First-principles data

tetragonal RhIr2 (I4/mmm, tetragonal)
functional: r2SCAN
formation energy: 0.0 eV/atom

tetragonal LaIr2SnAs (P4/nmm, tetragonal)
functional: r2SCAN
V/N: 20 Å^3/atom

monoclinic KHPo (Pm, monoclinic)
functional: r²SCAN+rVV10
ρ × λ (worst axis): 186 ×10⁻¹⁶ Ω m²

monoclinic YAu2In4 (P21/m, monoclinic)
functional: r2SCAN
In 5p electron count per atom (filled states): 2.2
centroid of the occupied In 5p PDOS (E_F = 0): -3.55 eV

Sc6Ge2SbTe3 (C2/m)
functional: r2SCAN
Te 5p electron count per atom (filled states): 4.7
centroid of the occupied Te 5p PDOS (E_F = 0): -3.87 eV

Pu2TeF3 (C2/m)
functional: r2SCAN
Pu-projected spin moment magnitude from a calculation with spin-orbit coupling: 4.58 Bohr magnetons
total spin moment (SOC included): 10.72 μB per formula unit

orthorhombic Ba2PdGa3 (Fmmm, orthorhombic)
functional: r2SCAN
hyperbolic bandwidth: 0.00 eV
average interband ε₂ between 800 and 2500 nm: 28

monoclinic Ag2Al (P21/m, monoclinic)
functional: r2SCAN
zz component of the Al electric-field-gradient tensor in its principal axis system: -0.85 ×10²¹ V/m²
(V_xx − V_yy)/V_zz at the Al site: 0.55
absolute value of the nuclear quadrupole coupling constant of aluminum: 3.00 MHz
Al NQR frequency ν_NQR (highest line): 0.855 MHz

triclinic ReClF3 (P-1, triclinic)
functional: r²SCAN+rVV10
absolute value of the nuclear quadrupole coupling constant of chlorine: 23.9 MHz
Cl NQR frequency ν_NQR (highest line): 13.4 MHz

tetragonal Sc5Mg2Rh2Ag (P4/mbm, tetragonal)
functional: r2SCAN
hyperbolic bandwidth: 0.00 eV
average interband ε₂ between 800 and 2500 nm: 38

monoclinic BaMgIn11 (C2/m, monoclinic)
functional: r2SCAN
ρ × λ (worst axis): 16.3 ×10⁻¹⁶ Ω m²

orthorhombic Li6Au5Cd (Immm, orthorhombic)
functional: r2SCAN
DOS at the Fermi level: 0.25 per eV per atom